{"formula": "amorphous InGaZnO4 (cooled at 270 K/ps)", "case": "Ga atom (bonded to 4 O; 3.54 Å from the defect) at an O vacancy holding one H (charge -1; as H on metal; the missing O was bonded to 1 In, 1 Ga and 2 Zn; nearest metals Zn at 1.8 Å, In at 2.0 Å, Ga at 2.2 Å, Zn at 2.3 Å and In at 3.4 Å)", "xc": "DFT-r2SCAN", "remark": "not checked against measurements; a learned potential made the glass; it may ionize in a larger cell; metals trap two of the electrons, and in HSE06 such forms are almost never as stable as charge +1; includes a lasting rearrangement of the glass; without the cell's charged background, about 0.2 eV higher per unit of positive charge; with the core hole its sign may differ", "initial-state Ga 1s binding-energy shift (relative to its element's mean in the defect-free film) [eV]": -0.39, "initial-state Ga 1s binding-energy shift (relative to the same atom without the defect) [eV]": -0.42}